At the optB86b-vdW on r²SCAN geometries level, Ge diffusion by exchange with a vacancy in RuSi [Pm-3m, No. 221] (substitutional on the Si site, paired with V_Si) (remark: not checked against measurements; activation energies built on it missed their lab check) shows a 3D migration barrier of 1.76 eV and a highest transition-state energy among the impurity hops, referenced to the ground-state impurity–vacancy complex of 1.73 eV.
According to r2SCAN, Na diffusion by exchange with a vacancy in Ti$_2$AlN [P6$_3$/mmc, No. 194] (substitutional on the Al site, paired with V_Al) (remark: not checked against measurements; activation energies built on it missed their lab check) has a barrier to migration parallel to the (001) plane of 0.75 eV and a highest transition-state energy among the impurity hops, referenced to the ground-state impurity–vacancy complex of 0.38 eV.
According to r2SCAN, diffusion of the pair of substitutional Ta and a vacancy on Si sites in bulk C11b WSi2 (remark: not checked against measurements) has a migration barrier E$_m$ of 1.42 eV.
According to PBEsol on r²SCAN geometries, Sb diffusion by exchange with a vacancy in PtAl$_2$ [Fm-3m, No. 225] (substitutional on the Al site, paired with V_Al) (remark: not checked against measurements; activation energies built on it missed their lab check) has a 3D migration barrier of 1.28 eV and a highest transition-state energy among the impurity hops, referenced to the ground-state impurity–vacancy complex of 1.28 eV.
At the r2SCAN level, interstitial Zr diffusion in sinoite (Si$_2$N$_2$O) (path: the lowest for long-range travel along one line, charge +2) (remark: not checked against measurements) shows a diffusion barrier of 1.23 eV and a migration volume (positive if pressure raises the barrier) of 3.6 Å3.
According to PBEsol on r²SCAN geometries, interstitial vanadium diffusion in TiB$_2$ [P6/mmm, No. 191] (remark: not checked against measurements) has a barrier to migration parallel to the (001) plane of 0.83 eV and a 3D migration barrier of 2.50 eV.
According to PBEsol on r²SCAN geometries, Mg diffusion by exchange with a vacancy in VN [P-6m2, No. 187] (on the V sublattice, in a pair with one V vacancy) (remark: not checked against measurements; a structure wasn't relaxed in its final electronic state; activation energies built on it missed their lab check) has a barrier to migration parallel to the (001) plane of 2.73 eV, an upper-bound activation energy for migration in three dimensions of 3.17 eV and a highest transition-state energy among the impurity hops, referenced to the ground-state impurity–vacancy complex of 1.02 eV.
According to RPBE, diffusion of the pair of substitutional Pt and a vacancy on Ni sites in bulk CsCl-type NiAl (remark: not checked against measurements) has a migration barrier E$_m$ of 2.60 eV.
At the RPBE level, the Co–vacancy pair moving on the Ta sublattice in theta-TaN [P-6m2, No. 187] (path: the lowest for long-range travel within one plane) (remark: not checked against measurements) shows a diffusion barrier of 2.71 eV.
At the HSE06 level, interstitial Zr diffusion in quartz-type GeO$_2$ (path: the lowest for long-range travel along one line, charge +2) (remark: not checked against measurements) shows a diffusion barrier of 2.51 eV, a migration volume (positive if pressure raises the barrier) of 4.3 Å3, a ∂E$_m$/∂ε$_{biax}$ in the (001) plane, tensile strain positive of 18 meV/%, a smallest signed change in migration barrier per unit tensile strain over all orientations, uniaxial stress along [100] of -19 meV/% and a (∂E$_m$/∂ε)_max over orientations, uniaxial stress along [100], tension positive of 28 meV/%.
At the PBEsol on r²SCAN geometries level, interstitial vanadium diffusion in TiTaN$_2$ [I4$_1$/amd, No. 141] (ordered alloy) (remark: not checked against measurements) shows a 3D migration barrier of 0.75 eV and a solution energy at the highest saddle point, relative to bulk V of 7.47 eV.
According to r2SCAN, Li migration by the vacancy mechanism in NbB2 [P6/mmm] (on Nb's site, paired with a vacancy of Nb) (remark: not checked against measurements; the ideal crystal is unstable in this method; activation energies built on it missed their lab check) has a barrier to migration parallel to the (001) plane of 5.89 eV, an upper-bound activation energy for migration in three dimensions of 8.58 eV and a highest transition-state energy among the impurity hops, referenced to the ground-state impurity–vacancy complex of 1.99 eV.